Calculated properties

Task: estimate the r2SCAN+rVV10 result for a surface Si atom (bonded to 3 Si, and to F of the adsorbate; 0.3 Å above the adsorbate-free surface's top heavy atom) beside reacted HF (split into F (on Si) and H (on Si)) on clean Si(111) 2×2, adatom/rest-atom reconstructed (adsorbed at a surface density of 0.65 × 10¹⁴ per cm²) (remark: the real surface's full reconstruction is left out; other products may be lower).
Answer: min. Si-Si bond distance 2.49 Å, length of the longest silicon–silicon bond 2.50 Å and surface–adsorbate Si–F bond length 1.60 Å